DFT results

## SrMo3Te3 (space group P63/m), (11-20) facet
r2SCAN+rVV10 results
work function φ: 3.6 eV

## Os3PtAl4 (space group Pmmm), (112) facet
r2SCAN meta-GGA results
work function φ: 5.0 eV

## SmFe4Co (space group P-6m2), (11-20) facet
r2SCAN meta-GGA results
work function φ: 3.8 eV

## Sc2AsSe (space group P63/mmc), (10-12) facet
GGA-PBEsol results
work function φ: 2.9 eV

## Zr4AlN2 (space group P63/mmc), (0001) surface
r2SCAN meta-GGA results
work function φ: 4.3 eV

## W2Mo3 (space group I4/mmm), (118) surface
r2SCAN meta-GGA results
work function φ: 4.0 eV

## In2Ti5N3 (space group R-3m), (01-18) facet
r2SCAN meta-GGA results
work function φ: 3.4 eV

## Zr6RuO (space group P-1), (1-12) surface
r2SCAN meta-GGA results
work function φ: 3.8 eV

## HfPtZn (space group Cmcm), (010) facet
GGA-PBEsol results
work function φ: 4.4 eV

## Tb3Cu4Ge4 (space group Immm), (114) facet
r2SCAN meta-GGA results
work function φ: 4.0 eV

## Ni3O2(BO3) (space group Pbam), (111) facet
r2SCAN meta-GGA results
work function φ: 5.4 eV

## LaCu2Ge2 (space group I4/mmm), (102) facet
r2SCAN meta-GGA results
work function φ: 3.4 eV